formula  system  method  remark  shortest bond from adsorbate Si to surface Ta [Å]  shortest bond from adsorbate H to surface Ta [Å]  Si-H bond length within the adsorbate [Å]  Si-I bond length within the adsorbate [Å]
SiH2I adsorbed on Ta-precovered (17.7 nm⁻²) Si-terminated TaSi2(10-12)  in-plane cell area 1.53 nm²  rev-vdW-DF2  a bond is so stretched that an adsorbate may be little more than its pieces; an adsorbed state may be short-lived; the layer has a lower arrangement that the search missed  2.61  1.95  1.86  2.51